Simulation summary

| formula | symmetry | system | experimental value | theory | remark | result |
|---|---|---|---|---|---|---|
| Mn2NiO8 | P-3 | parallel magnetic moments | - | rev-vdW-DF2 | - | lattice parameter a 4.906 Å; lattice parameter c 6.866 Å; density ρ 3.441 g cm⁻³; mean nearest-neighbour (NN) spacing 1.649 Å |
| Br6HfHg3Se2 | P21/c | - | - | HSE06 | - | cell volume per atom 32.0 Å³ per atom |
| ordered Cd0.8Zn0.2S | I-4m2 | - | - | BEEF-vdW | - | S-wave velocity of the polycrystalline material 2.026 km s⁻¹; Debye temperature ΘD from the average sound velocity 230.9 K |
| Ag3FrS2 | P-3m1 | - | - | r2SCAN | doubtful | electron effective mass 0.49 m_e |
| Ti4CoSe8 | C2/m | - | - | r2SCAN | - | lattice parameter a 11.99 Å; lattice parameter b 7.160 Å; lattice parameter c 8.595 Å; density ρ 5.510 g cm⁻³; mean nearest-neighbour (NN) spacing 2.539 Å; lattice parameter β (conventional cell) 133.9 ° |
| Al4Ni3Ag | P-4m2 | -0.8% uniaxial strain along [001] | - | CHGNet 0.3.0 (machine-learned potential) | - | cell volume per atom 13.4 Å³ per atom |
| AlInTeS5 | P1 | - | - | MS1 | - | electron effective mass 0.86 m_e |
| NbS | P63/mmc | started as wurtzite | - | LDA | doubtful | N(E) within ~0.2 eV of EF 1.054 states/eV per atom |
| PbMgSSe | Cm | - | - | PBEsol | - | harmonic mean of the directional hole effective masses 0.337 m_e |
| H4Mg2Pd | I4/mmm | - | - | rSCAN | - | N(E) within ~0.2 eV of EF 0.108 states/eV per atom |
| CdSe | R-3m | on the lattice of CdTe | unstrained CdSe (P63mc): bulk modulus = 53 GPa | rev-vdW-DF2 | - | B0 6 GPa |
| C6H2Cl2O4 | P21/c | under 6 GPa pressure | - | PET-OMat-S+D3(BJ) (machine-learned potential) | - | lowest Γ-point phonon frequency excluding acoustic modes (imaginary reported as negative) 88.84 cm-1 |
| CuInS | R-3m | - | - | r2SCAN | - | ΔHf -0.11 eV atom⁻¹ |
| Cd2Fe3In | P4/mmm | - | - | LDA | - | net magnetization 1.13 Bohr magnetons per atom |
| AlGa2PSe3 | Cm | - | - | PBEsol | - | ΔHf -0.58 eV atom⁻¹ |
| Cu2MoNiO6 | R3 | - | - | PBEsol | - | N(E) within ~0.2 eV of EF 0.582 states/eV per atom |